adsorbate-free Co (0001) facet, surface Co atom (bonded to H and 9 Co, and to B of the adsorbate; level with the adsorbate-free surface's top heavy atom; one of 2 alike) beside reacted B2H6 (split into B2H5 (on Co) and H (on Co)), surface coverage 1.19 nm⁻² by PBEsol ΔSCF on r2SCAN+rVV10 geometries (remark: its lab check passed, but had no case like this; its calibration, in a metal, may not carry over; other products may be lower; about the mean of a spin-split line) => Fermi-referenced Co 2p3/2 XPS binding energy calibrated to a single measured peak 778.33 eV
bare CoSi2(111), ending in a Si-Co-Si trilayer, surface Co atom (bonded to 7 Si, and to O of the adsorbate; 0.5 Å below the adsorbate-free surface's top heavy atom; one of 2 alike) beside intact adsorbed O3, coverage 0.91 per nm² by RPBE ΔSCF on r2SCAN+rVV10 geometries (remark: its lab check passed, but had no case like this; its calibration, in a metal, may not carry over; at best metastable, as a reacted form is lower) => Fermi-referenced Co 2p3/2 XPS binding energy calibrated to a single measured peak 778.37 eV